r2SCAN run on Hf4AuAlN2 (P-6m2) finished: DOS at the Fermi level (SOC included) = 0.32 per eV per atom
r2SCAN run on HfZr2In (P4/mmm) finished: DOS at the Fermi level (SOC included) = 0.77 per eV per atom
r2SCAN run on V3W3Sn2 (R32) finished: DOS at the Fermi level (SOC included) = 0.45 per eV per atom
r2SCAN run on Sc4PtAg2In (R-3m) finished: DOS at the Fermi level (SOC included) = 0.69 per eV per atom
r2SCAN run on Ba2Ag4SnGe3 (P-4m2) finished: DOS at the Fermi level (SOC included) = 0.44 per eV per atom
r2SCAN run on Hf2Zr3Rh (Cmmm) finished: DOS at the Fermi level (SOC included) = 1.02 per eV per atom, E_coh (SOC) = 5.94 eV/atom
r2SCAN run on CaPt3Ga6 (P2_1/m) finished: DOS at the Fermi level (SOC included) = 0.37 per eV per atom
r2SCAN run on IrSi2 (Fm-3m) finished: DOS at the Fermi level (SOC included) = 0.28 per eV per atom, E_coh (SOC) = 5.76 eV/atom
r2SCAN run on LaScAu2 (P4/mmm) finished: DOS at the Fermi level (SOC included) = 0.61 per eV per atom
r2SCAN run on ScPdPt2 (P4/mmm) finished: DOS at the Fermi level (SOC included) = 0.77 per eV per atom
r2SCAN run on SrPdPtGa2 (P4/nmm) finished: DOS at the Fermi level (SOC included) = 0.45 per eV per atom
r2SCAN run on HfRhPdSn (F-43m) finished: DOS at the Fermi level (SOC included) = 0.52 per eV per atom
r2SCAN run on Mg2MnAu9 (P4/mmm) finished: DOS at the Fermi level (SOC included) = 0.33 per eV per atom
r2SCAN run on Mg4AuGa3 (P4/mmm) finished: DOS at the Fermi level (SOC included) = 0.29 per eV per atom
r2SCAN run on TiIr (Amm2) finished: DOS at the Fermi level (SOC included) = 0.83 per eV per atom, E_coh (SOC) = 6.44 eV/atom
r2SCAN run on CaRhSn5 (P4/mmm) finished: DOS at the Fermi level (SOC included) = 0.31 per eV per atom
r2SCAN+rVV10 run on Tl4Ce3MnS8 (R-3m) finished: DOS at the Fermi level (SOC included) = 0.86 per eV per atom
r2SCAN+U+rVV10 run on Mn3InI8 (R-3m) finished: DOS at the Fermi level (SOC included) = 0.23 per eV per atom
r2SCAN run on ZrMn6Sn6 (P6/mmm) finished: DOS at the Fermi level (SOC included) = 0.75 per eV per atom
r2SCAN+U run on Bi2CoO6 (P321) finished: DOS at the Fermi level (SOC included) = 0.34 per eV per atom
r2SCAN run on Ba2PdCu3Sn4 (P-4m2) finished: DOS at the Fermi level (SOC included) = 0.47 per eV per atom
r2SCAN run on Ag4Au3 (Immm) finished: DOS at the Fermi level (SOC included) = 0.25 per eV per atom
r2SCAN run on HfMnRhPt (I-4m2) finished: DOS at the Fermi level (SOC included) = 0.44 per eV per atom, E_coh (SOC) = 5.77 eV/atom
r2SCAN run on TaV3C (Pnma) finished: DOS at the Fermi level (SOC included) = 0.55 per eV per atom, E_coh (SOC) = 6.17 eV/atom
r2SCAN run on Ce3N2Te2 (C2/m) finished: DOS at the Fermi level (SOC included) = 1.58 per eV per atom
r2SCAN+rVV10 run on Ca2ScZrSb4 (P2/m) finished: DOS at the Fermi level (SOC included) = 0.27 per eV per atom
r2SCAN+rVV10 run on Cr2Te2BrCl (Pmm2) finished: DOS at the Fermi level (SOC included) = 0.20 per eV per atom
r2SCAN run on HfCo6Al5 (Cmmm) finished: DOS at the Fermi level (SOC included) = 0.24 per eV per atom, E_coh (SOC) = 4.82 eV/atom
r2SCAN run on Ni4IrCu4 (I4/mmm) finished: DOS at the Fermi level (SOC included) = 0.99 per eV per atom, E_coh (SOC) = 4.40 eV/atom
r2SCAN run on La2ScAu3Ga4 (P-4m2) finished: DOS at the Fermi level (SOC included) = 0.52 per eV per atom
r2SCAN+rVV10 run on Ce2AmBi3 (P-3m1) finished: DOS at the Fermi level (SOC included) = 1.48 per eV per atom
r2SCAN+rVV10 run on Sr2AgAuBi2 (P3m1) finished: DOS at the Fermi level (SOC included) = 0.02 per eV per atom